According to SevenNet-l3i5 (machine-learned potential), Al2AgMgSr (Imm2) has a shear modulus (Hill average) of 16.68 GPa, a Young's modulus (Hill average) of 44.76 GPa, a Poisson's ratio (Hill average) of 0.342, a longitudinal speed of sound in a polycrystal of 4.235 km/s, a transverse speed of sound in a polycrystal of 2.077 km/s and an elastic Debye temperature of 242.4 K.

At the PET-OMat-S (machine-learned potential) level, CaSr2O3 (P-3m1) (+1% isotropic strain within the (0001) plane) (remark: without LO-TO splitting) shows a highest zone-center phonon of 441 cm⁻¹.